Relaxed structures from a DFT study of these cases:
- a 2-atom Bi cluster on Ag(111)
- a single Bi adatom on Ag(111)
- a 3-atom Bi cluster on Ag(111)
- a 4-atom Bi cluster on Ag(111)
- a 5-atom Bi cluster on Ag(111)
- a 6-atom Bi cluster on Ag(111)

They can include metastable forms and reference structures, such as a clean host or a free molecule. Learned potentials proposed many of the starting structures, and made any amorphous part.

A slab (Ag64Bi5), relaxed in PBEsol with the first 32 atoms held:
69
Lattice="11.467 0 0 5.7335 9.9307 0 0 0 25.4569" pbc="T T F"
Ag 1.433 0.827 1.989
Ag 4.3 0.827 1.989
Ag 7.167 0.827 1.989
Ag 10.034 0.827 1.989
Ag 2.867 3.31 1.989
Ag 5.734 3.31 1.989
Ag 8.601 3.31 1.989
Ag 11.467 3.31 1.989
Ag 4.3 5.793 1.989
Ag 7.167 5.793 1.989
Ag 10.034 5.793 1.989
Ag 12.901 5.793 1.989
Ag 5.734 8.275 1.989
Ag 8.601 8.275 1.989
Ag 11.467 8.275 1.989
Ag 14.333 8.275 1.989
Ag 2.867 1.655 4.33
Ag 5.734 1.655 4.33
Ag 8.601 1.655 4.33
Ag 11.467 1.655 4.33
Ag 4.3 4.138 4.33
Ag 7.167 4.138 4.33
Ag 10.034 4.138 4.33
Ag 12.901 4.138 4.33
Ag 5.734 6.621 4.33
Ag 8.601 6.621 4.33
Ag 11.467 6.621 4.33
Ag 14.333 6.621 4.33
Ag 7.167 9.103 4.33
Ag 10.034 9.103 4.33
Ag 12.9 9.103 4.33
Ag 15.767 9.103 4.33
Ag 4.298 2.471 6.624
Ag 7.163 2.491 6.638
Ag 10.026 2.484 6.628
Ag 12.901 2.491 6.634
Ag 8.591 4.971 6.642
Ag 11.476 4.969 6.631
Ag 10.04 7.443 6.642
Ag 12.91 7.449 6.637
Ag 7.163 7.45 6.644
Ag 8.593 9.92 6.636
Ag 14.339 9.922 6.635
Ag 17.197 9.927 6.638
Ag 2.893 4.971 6.66
Ag 5.72 4.98 6.66
Ag 4.314 7.426 6.674
Ag 11.473 9.917 6.653
Ag 5.691 3.261 8.931
Ag 11.459 3.308 8.946
Ag 12.902 5.73 8.946
Ag 14.352 8.29 8.943
Ag 4.307 0.804 8.955
Ag 7.163 0.832 8.954
Ag 1.454 0.853 8.954
Ag 10.034 0.887 8.953
Ag 2.862 3.279 8.962
Ag 8.592 3.312 8.972
Ag 7.181 5.792 8.957
Ag 10.05 5.784 8.964
Ag 5.757 8.318 8.976
Ag 8.656 8.287 8.966
Ag 11.483 8.26 8.989
Ag 4.293 5.754 9.174
Bi 6.283 4.49 11.399
Bi 13.37 7.089 11.375
Bi 7.15 7.467 11.366
Bi 15.744 9.118 11.394
Bi 4.395 6.294 12.901

A slab (Ag64Bi6), relaxed in r2SCAN+rVV10 with the first 32 atoms held:
70
Lattice="11.5315 0 0 5.7657 9.9866 0 0 0 25.6" pbc="T T F"
Ag 1.441 0.832 2
Ag 4.324 0.832 2
Ag 7.207 0.832 2
Ag 10.09 0.832 2
Ag 2.883 3.329 2
Ag 5.766 3.329 2
Ag 8.649 3.329 2
Ag 11.532 3.329 2
Ag 4.324 5.826 2
Ag 7.207 5.826 2
Ag 10.09 5.826 2
Ag 12.973 5.826 2
Ag 5.766 8.322 2
Ag 8.649 8.322 2
Ag 11.532 8.322 2
Ag 14.414 8.322 2
Ag 2.883 1.664 4.354
Ag 5.766 1.664 4.354
Ag 8.649 1.664 4.354
Ag 11.532 1.664 4.354
Ag 4.324 4.161 4.354
Ag 7.207 4.161 4.354
Ag 10.09 4.161 4.354
Ag 12.973 4.161 4.354
Ag 5.766 6.658 4.354
Ag 8.649 6.658 4.354
Ag 11.532 6.658 4.354
Ag 14.414 6.658 4.354
Ag 7.207 9.154 4.354
Ag 10.09 9.154 4.354
Ag 12.973 9.154 4.354
Ag 15.856 9.154 4.354
Ag 2.884 0.007 6.676
Ag 8.649 0.007 6.675
Ag 1.448 2.494 6.677
Ag 4.346 2.509 6.701
Ag 7.199 2.515 6.685
Ag 10.091 2.484 6.684
Ag 5.778 4.976 6.685
Ag 8.661 5 6.667
Ag 11.549 5 6.687
Ag 14.415 5.006 6.681
Ag 4.331 7.486 6.675
Ag 7.197 7.496 6.684
Ag 10.104 7.502 6.687
Ag 12.979 7.493 6.71
Ag 11.543 9.981 6.681
Ag 17.278 9.975 6.705
Ag 1.431 0.826 9.008
Ag 4.282 0.839 9.005
Ag 7.203 0.86 8.968
Ag 2.869 3.288 9.006
Ag 11.543 3.334 9.005
Ag 8.686 3.387 9.004
Ag 4.347 5.806 8.967
Ag 7.276 5.828 9.005
Ag 10.127 5.847 9.007
Ag 8.659 8.329 9.005
Ag 14.429 8.33 8.987
Ag 10.111 0.866 9.09
Ag 12.976 5.807 9.085
Ag 5.805 8.323 9.091
Ag 11.517 8.334 9.084
Ag 5.783 3.338 9.171
Bi 5.684 0.455 11.464
Bi 8.294 1.975 11.459
Bi 3.232 4.7 11.464
Bi 5.854 6.202 11.459
Bi 13.072 7.55 11.506
Bi 15.768 9.106 11.502

A slab (Ag64Bi6), relaxed in r2SCAN+rVV10 with the first 32 atoms held:
70
Lattice="11.5315 0 0 5.7657 9.9866 0 0 0 25.6" pbc="T T F"
Ag 1.441 0.832 2
Ag 4.324 0.832 2
Ag 7.207 0.832 2
Ag 10.09 0.832 2
Ag 2.883 3.329 2
Ag 5.766 3.329 2
Ag 8.649 3.329 2
Ag 11.532 3.329 2
Ag 4.324 5.826 2
Ag 7.207 5.826 2
Ag 10.09 5.826 2
Ag 12.973 5.826 2
Ag 5.766 8.322 2
Ag 8.649 8.322 2
Ag 11.532 8.322 2
Ag 14.414 8.322 2
Ag 2.883 1.664 4.354
Ag 5.766 1.664 4.354
Ag 8.649 1.664 4.354
Ag 11.532 1.664 4.354
Ag 4.324 4.161 4.354
Ag 7.207 4.161 4.354
Ag 10.09 4.161 4.354
Ag 12.973 4.161 4.354
Ag 5.766 6.658 4.354
Ag 8.649 6.658 4.354
Ag 11.532 6.658 4.354
Ag 14.414 6.658 4.354
Ag 7.207 9.154 4.354
Ag 10.09 9.154 4.354
Ag 12.973 9.154 4.354
Ag 15.856 9.154 4.354
Ag 11.527 0.001 6.675
Ag 1.44 2.496 6.681
Ag 4.326 2.504 6.681
Ag 7.206 2.496 6.68
Ag 10.093 2.496 6.674
Ag 2.89 4.998 6.687
Ag 5.764 4.994 6.683
Ag 8.649 4.996 6.674
Ag 11.528 4.991 6.665
Ag 7.206 7.486 6.674
Ag 10.089 7.489 6.681
Ag 12.981 7.494 6.687
Ag 15.854 7.489 6.702
Ag 8.645 9.984 6.683
Ag 11.539 9.984 6.681
Ag 14.414 9.984 6.683
Ag 1.457 0.841 9.036
Ag 4.33 0.835 9.022
Ag 7.203 0.858 9.032
Ag 10.107 0.892 9.014
Ag 2.885 3.284 9.014
Ag 5.786 3.312 9.032
Ag 8.658 3.334 9.021
Ag 11.533 3.334 9.03
Ag 4.348 5.809 9.024
Ag 7.267 5.81 9.014
Ag 10.096 5.824 9.03
Ag 12.937 5.804 8.987
Ag 8.664 8.332 9.036
Ag 11.494 8.346 9.014
Ag 5.827 8.357 8.998
Ag 14.411 8.351 9.024
Bi 2.978 4.905 11.521
Bi 5.799 6.533 11.519
Bi 12.942 7.615 11.518
Bi 15.761 9.249 11.517
Bi 4.339 5.812 14.2
Bi 14.396 8.36 14.196

A slab (Ag64Bi6), relaxed in r2SCAN+rVV10 with the first 32 atoms held:
70
Lattice="11.5315 0 0 5.7657 9.9866 0 0 0 25.6" pbc="T T F"
Ag 1.441 0.832 2
Ag 4.324 0.832 2
Ag 7.207 0.832 2
Ag 10.09 0.832 2
Ag 2.883 3.329 2
Ag 5.766 3.329 2
Ag 8.649 3.329 2
Ag 11.532 3.329 2
Ag 4.324 5.826 2
Ag 7.207 5.826 2
Ag 10.09 5.826 2
Ag 12.973 5.826 2
Ag 5.766 8.322 2
Ag 8.649 8.322 2
Ag 11.532 8.322 2
Ag 14.414 8.322 2
Ag 2.883 1.664 4.354
Ag 5.766 1.664 4.354
Ag 8.649 1.664 4.354
Ag 11.532 1.664 4.354
Ag 4.324 4.161 4.354
Ag 7.207 4.161 4.354
Ag 10.09 4.161 4.354
Ag 12.973 4.161 4.354
Ag 5.766 6.658 4.354
Ag 8.649 6.658 4.354
Ag 11.532 6.658 4.354
Ag 14.414 6.658 4.354
Ag 7.207 9.154 4.354
Ag 10.09 9.154 4.354
Ag 12.973 9.154 4.354
Ag 15.856 9.154 4.354
Ag 1.455 2.493 6.676
Ag 4.337 2.502 6.673
Ag 7.211 2.502 6.68
Ag 10.088 2.506 6.661
Ag 2.91 5 6.673
Ag 5.774 5.002 6.683
Ag 8.645 5 6.679
Ag 11.525 4.998 6.662
Ag 4.331 7.49 6.721
Ag 7.207 7.484 6.684
Ag 10.091 7.491 6.682
Ag 12.982 7.495 6.673
Ag 5.778 9.966 6.674
Ag 8.654 9.978 6.674
Ag 11.546 9.982 6.689
Ag 14.419 9.982 6.672
Ag 10.126 0.873 8.947
Ag 12.962 5.783 8.948
Ag 1.462 0.844 9.023
Ag 4.334 0.832 9.004
Ag 7.203 0.845 9.026
Ag 2.888 3.313 9.022
Ag 5.782 3.289 9.02
Ag 8.665 3.315 9.037
Ag 11.539 3.331 9.005
Ag 7.269 5.792 9.013
Ag 10.114 5.829 9.041
Ag 8.693 8.336 9.023
Ag 11.522 8.33 9.025
Ag 14.401 8.337 9.023
Ag 4.298 5.814 9.072
Ag 5.767 8.357 9.073
Bi 5.771 4.912 11.392
Bi 7.279 7.524 11.391
Bi 13.31 7.155 11.594
Bi 14.969 9.823 11.605
Bi 15.587 7.587 13.522
Bi 12.977 9.2 13.797

A slab (Ag64Bi6), relaxed in RPBE with the first 32 atoms held:
70
Lattice="11.9102 0 0 5.9551 10.3145 0 0 0 26.4407" pbc="T T F"
Ag 1.488 0.859 2.066
Ag 4.466 0.859 2.066
Ag 7.444 0.859 2.066
Ag 10.421 0.859 2.066
Ag 2.978 3.438 2.066
Ag 5.955 3.438 2.066
Ag 8.933 3.438 2.066
Ag 11.911 3.438 2.066
Ag 4.466 6.017 2.066
Ag 7.444 6.017 2.066
Ag 10.421 6.017 2.066
Ag 13.399 6.017 2.066
Ag 5.955 8.595 2.066
Ag 8.933 8.595 2.066
Ag 11.911 8.595 2.066
Ag 14.887 8.595 2.066
Ag 2.978 1.719 4.497
Ag 5.955 1.719 4.497
Ag 8.933 1.719 4.497
Ag 11.911 1.719 4.497
Ag 4.466 4.298 4.497
Ag 7.444 4.298 4.497
Ag 10.421 4.298 4.497
Ag 13.399 4.298 4.497
Ag 5.955 6.877 4.497
Ag 8.933 6.877 4.497
Ag 11.911 6.877 4.497
Ag 14.887 6.877 4.497
Ag 7.444 9.455 4.497
Ag 10.421 9.455 4.497
Ag 13.399 9.455 4.497
Ag 16.377 9.455 4.497
Ag 2.983 0.009 6.889
Ag 8.93 0.006 6.888
Ag 1.5 2.578 6.889
Ag 4.485 2.589 6.925
Ag 7.434 2.597 6.898
Ag 10.418 2.562 6.899
Ag 5.966 5.138 6.898
Ag 8.937 5.16 6.889
Ag 11.929 5.165 6.898
Ag 14.887 5.17 6.897
Ag 4.47 7.73 6.888
Ag 7.428 7.74 6.899
Ag 10.437 7.749 6.898
Ag 13.404 7.738 6.924
Ag 11.921 10.308 6.897
Ag 17.842 10.301 6.919
Ag 7.437 0.89 9.244
Ag 4.49 5.994 9.244
Ag 1.48 0.855 9.278
Ag 4.427 0.862 9.315
Ag 2.961 3.403 9.315
Ag 11.918 3.443 9.277
Ag 8.965 3.488 9.313
Ag 7.503 6.02 9.314
Ag 10.45 6.034 9.278
Ag 8.94 8.6 9.277
Ag 14.902 8.603 9.268
Ag 10.442 0.887 9.391
Ag 13.397 6.003 9.385
Ag 5.989 8.6 9.391
Ag 11.897 8.601 9.385
Ag 5.971 3.446 9.466
Bi 5.938 0.426 11.808
Bi 8.576 1.96 11.805
Bi 3.335 4.934 11.808
Bi 5.983 6.453 11.806
Bi 13.543 7.821 11.857
Bi 16.248 9.383 11.856

A slab (Ag64Bi6), relaxed in PBEsol with the first 32 atoms held:
70
Lattice="11.467 0 0 5.7335 9.9307 0 0 0 25.4569" pbc="T T F"
Ag 1.433 0.827 1.989
Ag 4.3 0.827 1.989
Ag 7.167 0.827 1.989
Ag 10.034 0.827 1.989
Ag 2.867 3.31 1.989
Ag 5.734 3.31 1.989
Ag 8.601 3.31 1.989
Ag 11.467 3.31 1.989
Ag 4.3 5.793 1.989
Ag 7.167 5.793 1.989
Ag 10.034 5.793 1.989
Ag 12.901 5.793 1.989
Ag 5.734 8.275 1.989
Ag 8.601 8.275 1.989
Ag 11.467 8.275 1.989
Ag 14.333 8.275 1.989
Ag 2.867 1.655 4.33
Ag 5.734 1.655 4.33
Ag 8.601 1.655 4.33
Ag 11.467 1.655 4.33
Ag 4.3 4.138 4.33
Ag 7.167 4.138 4.33
Ag 10.034 4.138 4.33
Ag 12.901 4.138 4.33
Ag 5.734 6.621 4.33
Ag 8.601 6.621 4.33
Ag 11.467 6.621 4.33
Ag 14.333 6.621 4.33
Ag 7.167 9.103 4.33
Ag 10.034 9.103 4.33
Ag 12.9 9.103 4.33
Ag 15.767 9.103 4.33
Ag 2.862 0.003 6.639
Ag 8.597 0.004 6.638
Ag 1.434 2.477 6.639
Ag 10.031 2.469 6.646
Ag 8.609 4.97 6.628
Ag 11.478 4.968 6.649
Ag 14.33 4.974 6.645
Ag 4.303 7.442 6.638
Ag 7.154 7.452 6.646
Ag 10.042 7.456 6.649
Ag 11.473 9.923 6.645
Ag 4.318 2.493 6.665
Ag 7.155 2.499 6.651
Ag 5.742 4.946 6.651
Ag 12.901 7.448 6.673
Ag 17.18 9.919 6.667
Ag 7.161 0.85 8.922
Ag 4.318 5.775 8.921
Ag 14.344 8.281 8.941
Ag 1.417 0.818 8.956
Ag 4.25 0.832 8.956
Ag 10.051 0.861 9.039
Ag 2.846 3.265 8.956
Ag 11.474 3.313 8.955
Ag 8.634 3.368 8.951
Ag 7.233 5.793 8.952
Ag 10.065 5.811 8.954
Ag 12.896 5.769 9.036
Ag 5.771 8.273 9.039
Ag 8.605 8.28 8.955
Ag 11.444 8.284 9.036
Ag 5.746 3.316 9.134
Bi 5.65 0.437 11.383
Bi 8.259 1.961 11.379
Bi 3.2 4.678 11.383
Bi 5.826 6.177 11.379
Bi 12.995 7.504 11.429
Bi 15.684 9.057 11.425

A slab (Ag64Bi6), relaxed in RPBE with the first 32 atoms held:
70
Lattice="11.9102 0 0 5.9551 10.3145 0 0 0 26.4407" pbc="T T F"
Ag 1.488 0.859 2.066
Ag 4.466 0.859 2.066
Ag 7.444 0.859 2.066
Ag 10.421 0.859 2.066
Ag 2.978 3.438 2.066
Ag 5.955 3.438 2.066
Ag 8.933 3.438 2.066
Ag 11.911 3.438 2.066
Ag 4.466 6.017 2.066
Ag 7.444 6.017 2.066
Ag 10.421 6.017 2.066
Ag 13.399 6.017 2.066
Ag 5.955 8.595 2.066
Ag 8.933 8.595 2.066
Ag 11.911 8.595 2.066
Ag 14.887 8.595 2.066
Ag 2.978 1.719 4.497
Ag 5.955 1.719 4.497
Ag 8.933 1.719 4.497
Ag 11.911 1.719 4.497
Ag 4.466 4.298 4.497
Ag 7.444 4.298 4.497
Ag 10.421 4.298 4.497
Ag 13.399 4.298 4.497
Ag 5.955 6.877 4.497
Ag 8.933 6.877 4.497
Ag 11.911 6.877 4.497
Ag 14.887 6.877 4.497
Ag 7.444 9.455 4.497
Ag 10.421 9.455 4.497
Ag 13.399 9.455 4.497
Ag 16.377 9.455 4.497
Ag 1.493 2.582 6.89
Ag 4.464 2.59 6.891
Ag 7.444 2.578 6.879
Ag 10.427 2.572 6.887
Ag 2.987 5.168 6.906
Ag 5.95 5.165 6.896
Ag 8.93 5.165 6.887
Ag 11.913 5.159 6.878
Ag 4.464 7.734 6.927
Ag 7.439 7.735 6.888
Ag 10.427 7.738 6.89
Ag 13.413 7.738 6.906
Ag 5.952 10.311 6.888
Ag 8.929 10.312 6.884
Ag 11.919 10.306 6.891
Ag 14.892 10.306 6.896
Ag 1.51 0.872 9.305
Ag 4.472 0.862 9.292
Ag 7.438 0.893 9.297
Ag 10.445 0.908 9.316
Ag 2.978 3.408 9.318
Ag 5.981 3.416 9.296
Ag 8.945 3.445 9.297
Ag 11.911 3.441 9.302
Ag 4.498 5.992 9.326
Ag 7.498 6.012 9.316
Ag 10.425 6.016 9.303
Ag 13.363 5.995 9.301
Ag 6.021 8.633 9.31
Ag 8.954 8.607 9.305
Ag 11.884 8.611 9.317
Ag 14.883 8.636 9.324
Bi 3.131 5.14 11.942
Bi 5.916 6.745 11.937
Bi 13.46 7.88 11.94
Bi 16.242 9.49 11.936
Bi 4.479 6.028 14.709
Bi 14.899 8.611 14.708

A slab (Ag64Bi6), relaxed in PBEsol with the first 32 atoms held:
70
Lattice="11.467 0 0 5.7335 9.9307 0 0 0 25.4569" pbc="T T F"
Ag 1.433 0.827 1.989
Ag 4.3 0.827 1.989
Ag 7.167 0.827 1.989
Ag 10.034 0.827 1.989
Ag 2.867 3.31 1.989
Ag 5.734 3.31 1.989
Ag 8.601 3.31 1.989
Ag 11.467 3.31 1.989
Ag 4.3 5.793 1.989
Ag 7.167 5.793 1.989
Ag 10.034 5.793 1.989
Ag 12.901 5.793 1.989
Ag 5.734 8.275 1.989
Ag 8.601 8.275 1.989
Ag 11.467 8.275 1.989
Ag 14.333 8.275 1.989
Ag 2.867 1.655 4.33
Ag 5.734 1.655 4.33
Ag 8.601 1.655 4.33
Ag 11.467 1.655 4.33
Ag 4.3 4.138 4.33
Ag 7.167 4.138 4.33
Ag 10.034 4.138 4.33
Ag 12.901 4.138 4.33
Ag 5.734 6.621 4.33
Ag 8.601 6.621 4.33
Ag 11.467 6.621 4.33
Ag 14.333 6.621 4.33
Ag 7.167 9.103 4.33
Ag 10.034 9.103 4.33
Ag 12.9 9.103 4.33
Ag 15.767 9.103 4.33
Ag 1.432 2.481 6.64
Ag 4.3 2.489 6.639
Ag 7.165 2.481 6.642
Ag 10.037 2.482 6.634
Ag 2.873 4.97 6.649
Ag 5.731 4.966 6.644
Ag 8.601 4.968 6.634
Ag 11.465 4.964 6.627
Ag 7.163 7.443 6.637
Ag 10.032 7.447 6.64
Ag 12.908 7.451 6.65
Ag 8.595 9.928 6.641
Ag 11.473 9.927 6.639
Ag 14.334 9.928 6.644
Ag 17.195 9.929 6.637
Ag 15.764 7.446 6.664
Ag 12.865 5.772 8.942
Ag 1.448 0.836 8.972
Ag 4.305 0.83 8.955
Ag 7.164 0.85 8.974
Ag 10.05 0.888 8.962
Ag 2.869 3.265 8.96
Ag 5.752 3.296 8.974
Ag 8.61 3.316 8.955
Ag 11.47 3.316 8.967
Ag 4.324 5.777 8.976
Ag 7.228 5.777 8.962
Ag 10.04 5.792 8.967
Ag 5.795 8.311 8.954
Ag 8.615 8.284 8.972
Ag 11.429 8.3 8.96
Ag 14.332 8.304 8.976
Bi 2.96 4.867 11.429
Bi 5.775 6.49 11.428
Bi 12.861 7.578 11.427
Bi 15.673 9.206 11.427
Bi 4.315 5.776 14.108
Bi 14.317 8.312 14.106
